DFT results

ScHf2ZrC3N [R3m] by r2SCAN => net magnetic moment μ 0.00 μB per atom